Simulation summary

r2SCAN with HSE06 band edges run on BiScO3 (space group R3c), Sn on Bi's site finished: emission width at 300 K (electron capture at charge 0) = 0.65 eV